First-principles data

When ordered Ga0.5Al0.5N [Pna21] is calculated with rev-vdW-DF2, the formation energy is -1.06 eV atom⁻¹.

When Ti3TlN [Pm-3m] (wavelength: 633, thickness: 10) is calculated with PBEsol, for the best-conducting or the mean polarisation (remark: above a zero of ε1 at 3.23 eV that is too damped to count), the lowest plasmon energy (best-conducting or mean polarization) is 12.00 eV.

When ScHfNb2C4 [R3m] is calculated with r2SCAN meta-GGA, the net spin moment is 0.00 Bohr magnetons per atom.

We ran strained cells' levels (r2SCAN, without spin-orbit coupling) on Cd4SiSe6 [Cc] and found that its deformation potential constant for holes is 1.4 eV.

When LaMoO3 [Pnma] (temperature: 300) is calculated with Boltzmann equation in r2SCAN+U, the mean relative phonon linewidth at room temperature (BTE, r2SCAN+U) is 2.20 % and the wave-like tunneling fraction of the lattice thermal conductivity at room temperature from the Boltzmann transport equation with r2SCAN+U is 7.12 %.

We ran r2SCAN with the coupling to phonons on Nb5Ga [Cmmm] and found that its γ (r2SCAN, with SOC correction if any) is 22.76 mJ/(mol K²).

When ordered BeTe0.75Se0.25 [P-4m2] is calculated with r2SCAN meta-GGA, the lattice thermal conductivity along the most conductive direction at room temperature (BTE, r2SCAN) is 44.29 W/(m·K).

We ran r2SCAN meta-GGA on the Cu6CdFe2Sn3S12(100) surface [I-4] and found that its E_surf is 0.96 J/m².

When K2CuNbS4 [Fddd] is calculated with AMSET without the carriers' screening of phonons (r2SCAN's bands fitted to HSE06's, with spin-orbit coupling), the p-type carrier mobility at 600 K computed with AMSET is 1 cm²/Vs, the peak thermoelectric power factor (PF) for holes calculated with AMSET at 600 K is 4.3 μW/(cm K²), the S (AMSET, p = 10¹⁹ cm⁻³, T = 600 K) is 583 μV/K, the peak p-type ZT at 600 K with an assumed lattice thermal conductivity is 0.23, the AMSET-calculated p-type mobility at 600 K along the axis with the second-highest mobility is 0.0 cm²/Vs and the Fröhlich scattering rate for holes in the pristine material at 600 K is 794.9 per ps.

When IrAg7 [Fm-3m] is calculated with r2SCAN meta-GGA, the G-modulus is 36 GPa and the E is 98 GPa.

When LaCoSiN [P4/nmm] is calculated with r2SCAN, for the best-conducting or the mean polarisation (remark: above a zero of ε1 at 1.08 eV that is too damped to count), the lowest plasmon energy (best-conducting or mean polarization) is 14.55 eV.

We ran r2SCAN meta-GGA on LaCoNiAs2 [P4/nmm] and found that its volume is 16.8 Å^3/atom.

When Sc3Zr5N8 [R-3m] is calculated with isotropic Eliashberg theory in r2SCAN, the superconducting transition temperature from isotropic Eliashberg theory is 6.3 K.

We ran r2SCAN+rVV10 on the defect chalcopyrite manganese gallium selenide(110) surface (remark: may be polar) and found that its E_surf is 0.69 J/m².

When Sc3Mg2Zr [P4/mmm] is calculated with r2SCAN+rVV10, the G-modulus is 34 GPa and the E is 85 GPa.

We ran r2SCAN+rVV10 on CaGa2Se4 (calcium selenogallate) [I-4] and found that its net spin moment is 0.00 Bohr magnetons per atom.

When BaCaSn [Pnma] (temperature: 300, mass of: Ca, mass: 128.0) is calculated with Boltzmann equation in r2SCAN, with Ca's mass set to 128, the relative coherence contribution to the lattice thermal conductivity at room temperature (BTE, r2SCAN, one element's mass changed) is 7.00 %, the four-phonon scattering fraction for heat-carrying modes at room temperature from the Boltzmann transport equation with r2SCAN and an altered atomic mass for one element is 9.0 %, the phonon mean free path at 50% cumulative lattice thermal conductivity at room temperature (BTE, r2SCAN, one element's mass changed) is 19.4 nm, the lattice thermal conductivity along the a axis at room temperature from the Boltzmann transport equation in r2SCAN with the atomic mass of one element changed is 1.37 W/(m·K), the r2SCAN lattice thermal conductivity κ_lat in the b direction at room temperature from the Boltzmann transport equation with one element's mass altered is 1.71 W/(m·K) and the c-axis lattice thermal conductivity at room temperature from the Boltzmann transport equation in r2SCAN with the atomic mass of one element altered is 1.44 W/(m·K).

We ran DD-r2SCANH with spin-orbit coupling on Li2Sr2Si5O13 [P-1] and found that its DD-r²SCANH direct–fundamental gap difference Eg,dir − Eg is 0.00 eV.

When CaFe2O4-type NaTi2O4 is calculated with r2SCAN meta-GGA, the bulk modulus B0 is 157 GPa.

We ran a symmetry test for piezoelectricity on Ca2FeO3Br [P4/nmm] and found that its (e31,f²/ε)_max is 0.0 GPa, its hydrostatic piezoelectric coefficient dh is 0.0 pC/N, its highest piezoelectric charge constant in shear is 0.0 pC/N and its largest squared coupling factor of the thickness-shear mode is 0.0 %.

As measured, ZnSnAs2 (I-42d) has a formation enthalpy of -58.6 kJ/mol. When chalcopyrite zinc tin arsenide [I-42d] is calculated with r2SCAN meta-GGA, the formation energy is -0.26 eV atom⁻¹.

When chalcopyrite BeSiAs2 is calculated with HSE06 hybrid DFT, the BTE-calculated κ_latt in the direction of easiest heat flow at room temperature (DFT-HSE06) is 140.45 W/(m·K).

When HgCd4Te5 [R3m] is calculated with r2SCAN meta-GGA, the ε_elec from r2SCAN is 8.78.

When Ni5VO4(BO3)2 [Pmc21] is calculated with r2SCAN+U, the volumetric mass density is 5.22 g/cm3, the energy relative to the most stable decomposition products is 24 meV per atom and the density of states at the Fermi level is 0.16 per eV per atom.